DFT results

bare monoclinic-phase HfO2 (-111) substrate, surface O atom (bonded to 3 Hf, and to Zr of the adsorbate; 0.4 Å below the adsorbate-free surface's top heavy atom) beside intact adsorbed ZrCp(NMe2)3, 0.76 nm⁻² coverage by PBEsol ΔSCF on r2SCAN+rVV10 geometries (remark: its lab check passed, but had no case like this) -> O 1s core-level binding energy (CLBE, from the surface's pre-adsorption vacuum level, aligned to one measured peak) 535.35 eV, O 1s binding energy shift relative to the substrate peak -0.30 eV
OH-terminated α-cristobalite SiO2(101) bearing 4.9 single Si–OH groups per square nanometer, surface O atom (bonded to Si, and to Zr of the adsorbate; 0.4 Å below the adsorbate-free surface's top heavy atom) beside the adsorbed product of the step O-Zr(NMe2)3* + H → O-Zr(NMe2)2(NMeCH2)* + H2 (earlier: Zr(NMe2)4 binds at O-H and loses NMe2 as HNMe2), 0.61 nm⁻² coverage by HSE06 ΔSCF on r2SCAN+rVV10 geometries (remark: its lab check passed, but had no case like this; the product may have lower forms) -> O 1s core-level binding energy (CLBE, from the surface's pre-adsorption vacuum level, aligned to one measured peak) 536.13 eV, O 1s binding energy shift relative to the substrate peak -1.82 eV
Si0.5Ge0.5(100) slab with one Si-bound OH and one Ge-bound H per dimer, alternating between the two sides of the row, surface O atom (bonded to Si, and to Ti of the adsorbate; level with the adsorbate-free surface's top heavy atom) beside the adsorbed product of the step O-H* + TiCl4 → O-TiCl3* + HCl, 0.82 nm⁻² coverage by r2SCAN ΔSCF on r2SCAN+rVV10 geometries (remark: its lab check passed, but had no case like this; one random arrangement of the alloy; the product may have lower forms; less sure, as electrons probably drifted into a level that the hole pulls down) -> O 1s core-level binding energy (CLBE, from the surface's pre-adsorption vacuum level, aligned to one measured peak) 536.04 eV
TaN(001)–amorphous HfO2–TaN(001) junction with O added at an areal density of 4.8 nm⁻², O atom (bonded to 1 Al at 1.78 Å and 2 Hf at 2.03 to 2.15 Å; bonded to the added Al; 1.7 Å into the amorphous HfO2 from the electrode's outer plane) at Al on Ta's site (in the electrode's outer plane) in a stack by LAK ΔSCF on r2SCAN geometries (remark: atoms' shifts narrowly missed their lab check; one small model of the interface; the stack has a lower, rebuilt form; the oxide's binding energies are probably too high) -> O 1s core-electron binding energy (CEBE) from the Fermi level, with one-line calibration to experiment 531.13 eV
non-crystalline InGaZnO4 carrying 6.9 OH per nm² of surface, surface O atom (bonded to 2 Ga, and to Sn of the adsorbate; 1.6 Å below the adsorbate-free surface's top heavy atom) beside the adsorbed product of the step O-SnBr3* + H2O → O-SnBr2(OH)* + HBr (earlier: SnBr4 binds at O-H and loses Br as HBr), 0.86 nm⁻² coverage by PBEsol ΔSCF on r2SCAN+rVV10 geometries (remark: its lab check passed, but had no case like this; one small patch, and a learned potential made the glass; the surface is metastable, as it has a lower form; the product may have lower forms) -> O 1s core-level binding energy (CLBE, from the surface's pre-adsorption vacuum level, aligned to one measured peak) 535.65 eV, O 1s binding energy shift relative to the substrate peak 1.01 eV
bare wurtzite ZnO(10-10), surface O atom (bonded to H and 3 Zn; level with the adsorbate-free surface's top heavy atom) beside reacted HBr (split into Br (on Zn) and H (on O)), coverage 0.75 per nm² by r2SCAN ΔSCF on r2SCAN+rVV10 geometries (remark: its lab check passed, but had no case like this; other products may be lower) -> O 1s core-level binding energy (CLBE, from the surface's pre-adsorption vacuum level, aligned to one measured peak) 537.57 eV, O 1s binding energy shift relative to the substrate peak 2.10 eV, ΔBE_initial(O 1s) vs. substrate peak 1.04 eV, core-hole screening contribution to the O 1s BE shift relative to the substrate signal 1.06 eV
amorphous HfO2 between W(110) electrodes with 6.2 more O per nm², O atom (bonded to 1 Al at 1.82 Å, 1 Hf at 2.05 Å and 1 W at 2.12 Å; bonded to the added Al; 1.3 Å outside the electrode's outer plane) at Al on W's site (in the electrode's outer plane) in a stack by PBEsol ΔSCF on r2SCAN geometries (remark: atoms' shifts narrowly missed their lab check; one small model of the interface; the stack has a lower, rebuilt form; the oxide's binding energies are probably too high) -> O 1s core-electron binding energy (CEBE) from the Fermi level, with one-line calibration to experiment 530.71 eV
bare monoclinic-phase ZrO2 (001) substrate, surface O atom (bonded to H and 2 Zr; 0.2 Å below the adsorbate-free surface's top heavy atom) beside reacted EtSH (split into C2H5S (on Zr) and H (on O)), 0.93 nm⁻² coverage by HSE06 ΔSCF on r2SCAN+rVV10 geometries (remark: its lab check passed, but had no case like this; the surface is metastable, as it has a lower form; other products may be lower) -> O 1s core-level binding energy (CLBE, from the surface's pre-adsorption vacuum level, aligned to one measured peak) 536.95 eV, O 1s binding energy shift relative to the substrate peak 1.27 eV
bare hexagonal La2O3(0001), surface O atom (bonded to H and 3 La; donating an H bond to Cl; 0.4 Å above the adsorbate-free surface's top heavy atom) beside reacted HCl (split into Cl (on La) and H (on O)), coverage 0.83 per nm² by HSE06 ΔSCF on r2SCAN+rVV10 geometries (remark: its lab check passed, but had no case like this; other products may be lower; a little less sure, as it converged slowly) -> O 1s core-level binding energy (CLBE, from the surface's pre-adsorption vacuum level, aligned to one measured peak) 535.70 eV
bare (110)-oriented surface of rutile-structured TiO2, surface O atom (bonded to H and 2 Ti; level with the adsorbate-free surface's top heavy atom) beside the adsorbed product of the step MeOH → OMe* + H* (MeOH dissociates at a bond to H), 0.87 nm⁻² coverage by r2SCAN ΔSCF on r2SCAN+rVV10 geometries (remark: the product may have lower forms) -> O 1s core-level binding energy (CLBE, from the surface's pre-adsorption vacuum level, aligned to one measured peak) 537.27 eV, O 1s binding energy shift relative to the substrate peak 1.21 eV, ΔBE_initial(O 1s) vs. substrate peak -0.03 eV, core-hole screening contribution to the O 1s BE shift relative to the substrate signal 1.24 eV
bare (10-10)-oriented β-Si3N4 surface, O atom (bonded to 2 O) of intact adsorbed O3, 0.76 nm⁻² coverage by PBEsol ΔSCF on r2SCAN+rVV10 geometries (remark: its lab check passed, but had no case like this; a bond of the surface opens; less sure, as electrons probably drifted into a level that the hole pulls down) -> O 1s core-level binding energy (CLBE, from the surface's pre-adsorption vacuum level, aligned to one measured peak) 540.43 eV
amorphous SiO2 between Ru(0001) electrodes with 1.1 more O per nm², O atom (bonded to 1 Si at 1.66 Å, 1 Al at 1.88 Å and 1 Ru at 2.20 Å; bonded to the added Al; 1.6 Å into the amorphous SiO2 from the electrode's outer plane) at Al on Ru's site (in the electrode's outer plane) in a stack by PBEsol ΔSCF on r2SCAN geometries (remark: atoms' shifts narrowly missed their lab check; one small model of the interface; the oxide's binding energies are probably too high) -> O 1s core-electron binding energy (CEBE) from the Fermi level, with one-line calibration to experiment 530.95 eV